Computed values

ion-pair dissociation of gaseous AsH into As⁺ and H⁻ by electron impact by PBE0-D3(BJ)//ωB97X-D3(BJ) (remark: not checked against measurements; an atom's spin-orbit lowering may be too small) → thermodynamic threshold energy at 0 K 11.97 eV
monoclinic hafnium dioxide, F–C complex (F_O–C_O), charge 0, spin 1/2, on the O site with 4 Hf at a mean 2.20 Å and the O site with 3 Hf at a mean 2.08 Å, about C1 symmetry, nucleus: F with 3 Hf at 2.10 to 2.34 Å, part of the defect, 2.63 Å from the atom with the most spin by hybrid DFT (HSE06) (remark: this charge is never the stable one) → atomic spin population (Voronoi partitioning) 0.001 electrons, N_p↑ − N_p↓ in the atom's PAW sphere 0.001 electrons